1. Ba2PtRhN2 (Pmmm): r2SCAN imaginary dielectric function ε2 (interband only) at 3 eV 5.6, imaginary dielectric function ε2 (interband only) at 5 eV 4.3
2. AlRhO3 (P6_3/mmc): r2SCAN V/N 9.9 Å³ per atom